First-principles data

* NdSF [#129]: r2SCAN meta-GGA highest polar LO phonon frequency 409 cm⁻¹